Simulation summary

- amorphous Ga-Zn oxide (Ga:Zn = 1:2), O atom (neighbours Ga at 1.89 Å (which has 4 O), Ga at 1.90 Å (4 O), Zn at 1.97 Å (4 O)), defect-free, quenched sample 5, 1 eV broadening, energy scale calibrated to ZnO's measured peak: LAK with a full core hole on r²SCAN geometries (remark: not checked against measurements; a learned potential made the glass) peak cross-section of the O K-edge absorption (1st of 2 peaks) 1.16 Mb, peak cross-section of the O K-edge absorption (2nd of 2 peaks) 0.48 Mb
- amorphous Ga-Zn-O with Ga:Zn = 1:1, O atom (neighbours Ga at 1.83 Å (which has 4 O), Ga at 1.87 Å (4 O), Ga at 2.18 Å (6 O); 2.01 Å from the defect) at an O vacancy (charge +2; the missing O was bonded to 2 Ga and 1 Zn; nearest metals Zn at 1.6 Å, Ga at 2.2 Å, Ga at 2.6 Å, Zn at 3.2 Å and Ga at 3.3 Å), broadened by 1 eV, energy scale aligned to the experimental peak of ZnO: r²SCAN with half a core hole (remark: not checked against measurements; a learned potential made the glass; includes a lasting rearrangement of the glass) peak cross-section of the O K-edge absorption (1st of 2 peaks) 0.98 Mb, peak cross-section of the O K-edge absorption (2nd of 2 peaks) 1.24 Mb
- melt-quenched amorphous InGaZnO4 (quench rate 270 K/ps), O atom (neighbours Ga at 1.90 Å (which has 4 O), Zn at 1.97 Å (4 O), In at 2.24 Å (5 O), In at 2.28 Å (6 O)), quenched structure 8, no defects, broadening of 1 eV, energy axis shifted so the ZnO peak matches experiment: r²SCAN with a full core hole (remark: not checked against measurements; a learned potential made the glass) peak cross-section of the O K-edge absorption (1st of 2 peaks) 1.30 Mb, peak cross-section of the O K-edge absorption (2nd of 2 peaks) 0.84 Mb
- amorphous indium gallium zinc oxide with an atomic ratio of In:Ga:Zn = 3:2:1, O atom (of a hydroxyl; neighbours Zn at 2.08 Å (which has 4 O), In at 2.15 Å (6 O), In at 2.32 Å (6 O); H at 0.999 Å; 1.0 Å from the defect) at interstitial H (charge +1; as a hydroxyl; nearest metals In at 2.5 Å, Zn at 2.5 Å, Zn at 2.8 Å, In at 2.9 Å and In at 3.0 Å), broadened by 1 eV, energy scale aligned to the experimental peak of ZnO: r²SCAN with half a core hole (remark: not checked against measurements; a learned potential made the glass) peak cross-section of the O K-edge absorption (1st of 3 peaks) 0.68 Mb, peak cross-section of the O K-edge absorption (2nd of 3 peaks) 1.33 Mb, peak cross-section of the O K-edge absorption (3rd of 3 peaks) 0.58 Mb
- amorphous In-Ga-Zn oxide (In:Ga:Zn = 2:3:1), O atom (neighbours Ga at 1.85 Å (which has 4 O), Ga at 1.88 Å (4 O), Ga at 2.00 Å (5 O)), defect-free, quenched sample 6, 1 eV broadening, energy scale calibrated to ZnO's measured peak: LAK with a full core hole on r²SCAN geometries (remark: not checked against measurements; a learned potential made the glass) peak cross-section of the O K-edge absorption (1st of 2 peaks) 1.14 Mb, peak cross-section of the O K-edge absorption (2nd of 2 peaks) 0.95 Mb
- amorphous Ga-Zn-O with Ga:Zn = 2:1, O atom (neighbours Ga at 1.85 Å (which has 4 O), Ga at 1.91 Å (4 O), Zn at 2.07 Å (4 O), Zn at 2.36 Å (5 O)), quenched structure 3, no defects, broadening of 1 eV, energy axis shifted so the ZnO peak matches experiment: LAK with a full core hole on r²SCAN geometries (remark: not checked against measurements; a learned potential made the glass) peak cross-section of the O K-edge absorption (1st of 3 peaks) 1.40 Mb, peak cross-section of the O K-edge absorption (2nd of 3 peaks) 0.73 Mb, peak cross-section of the O K-edge absorption (3rd of 3 peaks) 0.43 Mb
- amorphous In-Zn-O with In:Zn = 1:1, O atom (neighbours Zn at 2.03 Å (which has 4 O), In at 2.12 Å (6 O), In at 2.12 Å (5 O), In at 2.54 Å (5 O)), quenched structure 5, no defects, broadening of 1 eV, energy axis shifted so the ZnO peak matches experiment: r²SCAN with a full core hole (remark: not checked against measurements; a learned potential made the glass) peak cross-section of the O K-edge absorption (1st of 3 peaks) 0.94 Mb, peak cross-section of the O K-edge absorption (2nd of 3 peaks) 0.80 Mb, peak cross-section of the O K-edge absorption (3rd of 3 peaks) 0.44 Mb
- amorphous indium gallium zinc oxide with an atomic ratio of In:Ga:Zn = 1:4:1, mean spectrum of 8 random O atoms, quenched structure 3, no defects, broadening of 1 eV, energy axis shifted so the ZnO peak matches experiment: r²SCAN with a full core hole (remark: not checked against measurements; a learned potential made the glass) peak cross-section of the O K-edge absorption (1st of 2 peaks) 1.00 Mb, peak cross-section of the O K-edge absorption (2nd of 2 peaks) 0.78 Mb
- amorphous In-Ga-O with In:Ga = 3:1, O atom (neighbours Ga at 1.93 Å (which has 4 O), In at 2.14 Å (4 O), Ga at 2.22 Å (5 O), In at 2.24 Å (5 O)), quenched structure 7, no defects, broadening of 1 eV, energy axis shifted so the ZnO peak matches experiment: r²SCAN with a full core hole (remark: not checked against measurements; a learned potential made the glass) peak cross-section of the O K-edge absorption (1st of 3 peaks) 1.14 Mb, peak cross-section of the O K-edge absorption (2nd of 3 peaks) 0.89 Mb, peak cross-section of the O K-edge absorption (3rd of 3 peaks) 0.75 Mb
- amorphous indium gallium zinc oxide with an atomic ratio of In:Ga:Zn = 4:1:1, O atom (neighbours Ga at 1.90 Å (which has 5 O), Zn at 2.05 Å (4 O), Zn at 2.06 Å (4 O), In at 2.16 Å (7 O)), quenched structure 6, no defects, broadening of 1 eV, energy axis shifted so the ZnO peak matches experiment: LAK with a full core hole on r²SCAN geometries (remark: not checked against measurements; a learned potential made the glass) peak cross-section of the O K-edge absorption (1st of 5 peaks) 1.03 Mb, peak cross-section of the O K-edge absorption (2nd of 5 peaks) 0.91 Mb, peak cross-section of the O K-edge absorption (3rd of 5 peaks) 0.68 Mb, peak cross-section of the O K-edge absorption (4th of 5 peaks) 0.55 Mb, peak cross-section of the O K-edge absorption (5th of 5 peaks) 0.42 Mb
- amorphous In-Zn-O with In:Zn = 2:1, O atom (neighbours In at 2.06 Å (which has 5 O), In at 2.09 Å (6 O), In at 2.15 Å (6 O)), quenched structure 7, no defects, broadening of 1 eV, energy axis shifted so the ZnO peak matches experiment: r²SCAN with half a core hole (remark: not checked against measurements; a learned potential made the glass) peak cross-section of the O K-edge absorption (1st of 2 peaks) 1.05 Mb, peak cross-section of the O K-edge absorption (2nd of 2 peaks) 0.61 Mb
- Ga2O3 with an amorphous structure, O atom (neighbours Ga at 1.82 Å (which has 4 O), Ga at 1.84 Å (5 O), Ga at 2.34 Å (4 O); 2.8 Å from the defect) at an O vacancy (charge 0; the missing O was bonded to 3 Ga; nearest metals Ga at 1.7 Å, Ga at 1.7 Å, Ga at 2.1 Å, Ga at 3.1 Å and Ga at 3.2 Å), broadened by 1 eV, energy scale aligned to the experimental peak of ZnO: r²SCAN with a full core hole (remark: not checked against measurements; a learned potential made the glass) peak cross-section of the O K-edge absorption (1st of 3 peaks) 1.16 Mb, peak cross-section of the O K-edge absorption (2nd of 3 peaks) 0.99 Mb, peak cross-section of the O K-edge absorption (3rd of 3 peaks) 0.65 Mb
- amorphous In-Zn-O with In:Zn = 5:1, O atom (neighbours Zn at 1.95 Å (which has 5 O), Zn at 2.04 Å (5 O), In at 2.18 Å (5 O), In at 2.24 Å (6 O)), defect-free, quenched sample 5, rearranged to a lower-energy structure, broadened by 1 eV, energy axis aligned to the experimental ZnO peak: r²SCAN with a full core hole (remark: not checked against measurements; a learned potential made the glass) peak cross-section of the O K-edge absorption (1st of 3 peaks) 1.29 Mb, peak cross-section of the O K-edge absorption (2nd of 3 peaks) 0.91 Mb, peak cross-section of the O K-edge absorption (3rd of 3 peaks) 0.35 Mb
- amorphous indium gallium zinc oxide with an atomic ratio of In:Ga:Zn = 2:1:1, O atom (neighbours In at 2.04 Å (which has 4 O), In at 2.16 Å (5 O), In at 2.17 Å (6 O)), quenched structure 7, no defects, broadening of 1 eV, energy axis shifted so the ZnO peak matches experiment: LAK with a full core hole on r²SCAN geometries (remark: not checked against measurements; a learned potential made the glass) peak cross-section of the O K-edge absorption (1st of 4 peaks) 0.84 Mb, peak cross-section of the O K-edge absorption (2nd of 4 peaks) 0.73 Mb, peak cross-section of the O K-edge absorption (3rd of 4 peaks) 0.50 Mb, peak cross-section of the O K-edge absorption (4th of 4 peaks) 0.44 Mb
- amorphous In-Ga-O with In:Ga = 2:1, O atom (neighbours Ga at 2.03 Å (which has 5 O), In at 2.08 Å (4 O), In at 2.14 Å (6 O); 2.39 Å from the defect) at an O vacancy (charge +2; the missing O was bonded to 4 In; nearest metals In at 2.2 Å, In at 2.4 Å, In at 2.6 Å, In at 2.7 Å and In at 3.5 Å), broadened by 1 eV, energy scale aligned to the experimental peak of ZnO: r²SCAN with a full core hole (remark: not checked against measurements; a learned potential made the glass) peak cross-section of the O K-edge absorption (1st of 4 peaks) 0.87 Mb, peak cross-section of the O K-edge absorption (2nd of 4 peaks) 0.73 Mb, peak cross-section of the O K-edge absorption (3rd of 4 peaks) 0.74 Mb, peak cross-section of the O K-edge absorption (4th of 4 peaks) 0.58 Mb
- amorphous indium gallium zinc oxide with an atomic ratio of In:Ga:Zn = 10:1:1, O atom (neighbours Zn at 2.03 Å (which has 5 O), In at 2.11 Å (5 O), In at 2.16 Å (6 O), In at 2.28 Å (7 O)), quenched structure 6, no defects, broadening of 1 eV, energy axis shifted so the ZnO peak matches experiment: r²SCAN with a full core hole (remark: not checked against measurements; a learned potential made the glass) peak cross-section of the O K-edge absorption (1st of 3 peaks) 0.82 Mb, peak cross-section of the O K-edge absorption (2nd of 3 peaks) 0.83 Mb, peak cross-section of the O K-edge absorption (3rd of 3 peaks) 0.48 Mb